Within r²SCAN+rVV10, Cd(NH3)2F2 (C2/m) is found to have a mean Bader basin volume V_Bader of Cd of 14.8 Å3, a mean Bader basin volume V_Bader of N of 15.2 Å3, a mean Bader basin volume V_Bader of H of 3.0 Å3 and a mean Bader basin volume V_Bader of F of 15.3 Å3. CsLaCdTe3 (Cmcm) was studied in r²SCAN+rVV10, where its mean Bader basin volume V_Bader of Cs equals 40.0 Å3, its mean Bader basin volume V_Bader of La equals 23.4 Å3, its mean Bader basin volume V_Bader of Cd equals 23.1 Å3 and its mean Bader basin volume V_Bader of Te equals 49.8 Å3. Within r2SCAN, Nb2V3Ge (#166) is found to have a mean Bader basin volume V_Bader of Nb of 16.9 Å3, a mean Bader basin volume V_Bader of V of 12.7 Å3 and a mean Bader basin volume V_Bader of Ge of 18.1 Å3. Within r2SCAN, La2IrIn8 (#123) is found to have a mean Bader basin volume V_Bader of La of 23.3 Å3, a mean Bader basin volume V_Bader of Ir of 25.3 Å3 and a mean Bader basin volume V_Bader of In of 25.7 Å3. MgVGe (#129) was studied in r2SCAN, where its mean Bader basin volume V_Bader of Mg equals 6.4 Å3, its mean Bader basin volume V_Bader of V equals 13.4 Å3 and its mean Bader basin volume V_Bader of Ge equals 31.2 Å3. Within r2SCAN, Ti2Nb8Mo (C2/m) is found to have a mean Bader basin volume V_Bader of Ti of 12.3 Å3, a mean Bader basin volume V_Bader of Nb of 18.7 Å3 and a mean Bader basin volume V_Bader of Mo of 19.4 Å3. Within r2SCAN, Mn2Al3 (#213) is found to have a mean Bader basin volume V_Bader of Mn of 15.5 Å3 and a mean Bader basin volume V_Bader of Al of 13.0 Å3. FeNb2Se4 (C2/m) was studied in r2SCAN, where its mean Bader basin volume V_Bader of Fe equals 11.7 Å3, its mean Bader basin volume V_Bader of Nb equals 14.2 Å3 and its mean Bader basin volume V_Bader of Se equals 24.5 Å3. Y4IrInGe4 (#12) was studied in r2SCAN, where its mean Bader basin volume V_Bader of Y equals 16.3 Å3, its mean Bader basin volume V_Bader of Ir equals 24.0 Å3, its mean Bader basin volume V_Bader of In equals 27.8 Å3 and its mean Bader basin volume V_Bader of Ge equals 24.4 Å3. LaRhPdGe2 (#129) was studied in r2SCAN, where its mean Bader basin volume V_Bader of La equals 21.2 Å3, its mean Bader basin volume V_Bader of Rh equals 20.3 Å3, its mean Bader basin volume V_Bader of Pd equals 19.7 Å3 and its mean Bader basin volume V_Bader of Ge equals 17.1 Å3. Within r2SCAN, MnPd12Au5 (C2/m) is found to have a mean Bader basin volume V_Bader of Mn of 10.8 Å3, a mean Bader basin volume V_Bader of Pd of 15.3 Å3 and a mean Bader basin volume V_Bader of Au of 17.3 Å3. Within r2SCAN, ordered Mg0.5Zn0.5PdAl (#164) is found to have a mean Bader basin volume V_Bader of Mg of 5.3 Å3, a mean Bader basin volume V_Bader of Pd of 25.0 Å3, a mean Bader basin volume V_Bader of Zn of 16.4 Å3 and a mean Bader basin volume V_Bader of Al of 8.7 Å3. Within r2SCAN, CaSc2Zn9 (#166) is found to have a mean Bader basin volume V_Bader of Ca of 13.9 Å3, a mean Bader basin volume V_Bader of Sc of 12.6 Å3 and a mean Bader basin volume V_Bader of Zn of 18.0 Å3. Within r2SCAN, BaPt2Ga (#59) is found to have a mean Bader basin volume V_Bader of Ba of 27.6 Å3, a mean Bader basin volume V_Bader of Pt of 25.6 Å3 and a mean Bader basin volume V_Bader of Ga of 16.2 Å3. Within r²SCAN+rVV10, C10H15NO2 (P-1) is found to have a mean Bader basin volume V_Bader of C of 8.9 Å3, a mean Bader basin volume V_Bader of H of 6.8 Å3, a mean Bader basin volume V_Bader of O of 14.8 Å3 and a mean Bader basin volume V_Bader of N of 7.9 Å3. Sr2Mg4AlSn3 (#115) was studied in r2SCAN, where its mean Bader basin volume V_Bader of Sr equals 22.1 Å3, its mean Bader basin volume V_Bader of Mg equals 8.2 Å3, its mean Bader basin volume V_Bader of Al equals 36.4 Å3 and its mean Bader basin volume V_Bader of Sn equals 52.5 Å3.